We ran RPBE//r2SCAN+rVV10 on the reaction SiCl2* → SiCl* + Cl* (decomposition of an adsorbed fragment; the group's Cl moves to a surface Ge atom that is bonded to its site) bridging neighbouring atoms of two dimers in one row (Si and Si) on otherwise clean Si0.5Ge0.5(001)-2×1, strained to the lattice of Si (−2.0%) (2.36 nm² cell) (remark: not checked against measurements; one random arrangement of the alloy; the reference surface relaxed to a lower form) and found that its reaction energy is 0.33 eV.
We ran rev-vdW-DF2 on r2SCAN+rVV10 geometries on the reaction Ta-O + H2 → Ta-H + H-O of one molecule with one Ta-O bond in non-crystalline Ta2O5 (mean from a sample of 3 typical bonds) (remark: the same calculation in r2SCAN+rVV10 missed its lab check on reaction energies; a learned potential made the glass; the search is unsure in glasses with a metal; reducing the cations instead may be far more favourable; at some sites the attacked bond doesn't fully break) and found that its reaction energy (from the free gas and the empty glass, negative if favourable) is 1.31 eV.
We ran RPBE//rev-vdW-DF2 on the elementary step *MoO → *Mo + *O on the Si-terminated (110) surface of Mo3Si (remark: this method puts whole depositions too far uphill) and found that its reaction energy (each species adsorbed separately) is 0.72 eV.
When Ir(acac)(CO)2* dissociation on Ir(211) (forming Ir(CO)2* + acac*) (acac: acetylacetonate) is calculated with optB88-vdW//rev-vdW-DF2 (remark: this method puts whole depositions too far uphill), the reaction energy (each species adsorbed separately) is -0.63 eV.
We ran rev-vdW-DF2 on the reaction CHNH2* → CHNH* + H* on Si-terminated NiSi2(111) (remark: not checked against measurements) and found that its reaction energy (each species adsorbed separately) is -0.06 eV.
When the reaction HCOOH* → CHOH* + O* on Mo(321) is calculated with optB88-vdW//rev-vdW-DF2 (remark: not checked against measurements), the reaction energy (each species adsorbed separately) is -1.10 eV.
When the reaction SiH2Cl* → SiHCl* + H* (decomposition of an adsorbed fragment; the group's H moves to a surface Si atom that is three or more bonds from its site, and its Si atom bonds to a surface Si atom that is two bonds from its site) at the two atoms of one dimer (Si-SiH2Cl and Si-Cl) on otherwise clean Si(001)-(2×1) with one subsurface C atom directly below the reaction site (cell cross-section 2.36 nm² parallel to the surface) is calculated with rev-vdW-DF2//r2SCAN+rVV10 (remark: not checked against measurements; other bonds change too), the reaction energy is -1.00 eV.
We ran optB88-vdW//rev-vdW-DF2 on the elementary step CCHCHCHC(C)CHC* + O* → CCHC(C)CHCHCC* + OH* on Ru(0001) (remark: not checked against measurements) and found that its reaction energy (each species adsorbed separately) is 1.13 eV.